tetragonal Ni3Fe (space group I4/mmm) by PET-OMat-S (machine-learned potential) => bulk modulus 169 GPa
orthorhombic IrSbTe (space group Pmn21) by r2SCAN => volume 23.2 Å³/atom
TiCu7 (space group P-6m2) by PBEsol => calculated band gap 0.00 eV
cubic CaSc2O4 (calcium scandate) (space group Fd-3m) by r²SCAN-L => hole mass (harmonic mean over directions) 1.644 m_e
orthorhombic MnPt2Al (space group Cmmm) by PBEsol (remark: not the ground state) => volume 14.2 Å³/atom
hexagonal Cd3Y3RhCuZn (space group P-62c) by PBEsol => volume 20.4 Å³/atom
trigonal Cd2Hg4S5Se (space group P3m1) by r2SCAN (remark: doubtful: the gap is so narrow that the bands may be crossed or inverted) => calculated smallest direct gap 0.111 eV
orthorhombic TaW2 (space group Cmmm) by r2SCAN => density 18.37 g/cm³, mean distance to the nearest neighbour 2.764 Å, lattice constant a 4.538 Å, lattice constant b 13.61 Å, lattice constant c 3.211 Å, mean distance from the W site to its 8 nearest neighbours 2.776 Å
orthorhombic ZrRh6Au2 (space group Immm) by r2SCAN => volume 15.2 Å³/atom
orthorhombic ZnIn2SnSb4 (space group Amm2) by BLYP (remark: doubtful: it includes the strain energy of another functional's geometry) => energy relative to the I-42m order 8.548 meV/atom
triclinic C6H4F4Br2Bi2 (space group P-1) by r²SCAN+D3(BJ) => energy of formation -0.26 eV/atom
trigonal SrMgAg2In2 (space group P-3m1), (0001)-plane biaxial strain: +1% by HSE12s => density of states within about 0.2 eV of the Fermi level 0.392 states/eV per atom, mean in-plane stress, positive in tension 1.205 GPa
tetragonal La2CoGa8 (space group P4/mmm) by optB88-vdW => density of states within about 0.4 eV of the Fermi level 0.427 states/eV per atom
monoclinic ordered W0.25Mo0.75N (space group C2/m) by r2SCAN => lattice constant a 12.41 Å, lattice constant b 2.853 Å, lattice constant c 4.952 Å, density 10.89 g/cm³, mean distance to the nearest neighbour 2.160 Å, β of the conventional cell 113.3 °
orthorhombic Mn3CuAl4 (space group Pmmm), (001)-plane biaxial strain: -2.4% by MS-B86bl => density of states within about 0.2 eV of the Fermi level 0.646 states/eV per atom, spin polarisation near the Fermi level -34.81 %, largest spin moment on one atom 2.084 μB
orthorhombic TiPdGe (space group Pnma), (100)-plane biaxial strain: -0.5% by vdW-DF3-opt1 => density of states within about 0.4 eV of the Fermi level 0.477 states/eV per atom